{"formula": "CsKSiF₆", "sg": "F4̄3m", "xc": "PBEsol", "density [g/cm^3]": 3.323, "average nearest-neighbor distance [angstrom]": 2.016, "lattice parameter a [angstrom]": 8.563, "average bond length from Cs to its 12 closest atoms [angstrom]": 3.057, "average bond length from K to its 12 closest atoms [angstrom]": 3.057}